First-principles data

We ran vdW-DF3-opt1 on orthorhombic copper germanide (-1% uniaxial strain along [001]) and found that its average volume per atom is 12 Å^3/atom.
We ran r²SCAN on In4N3Sb [Pm] and found that its average volume per atom is 19 Å^3/atom.
We ran GGA-PBEsol on W3MoRu2 [Cmmm] and found that its average volume per atom is 15 Å^3/atom.
When monoclinic LiHSe (lithium hydrogen selenide) [Cc] (-0.8% uniaxial strain along [001]) is calculated with PET-OMat-S (machine-learned potential), the average volume per atom is 19 Å^3/atom.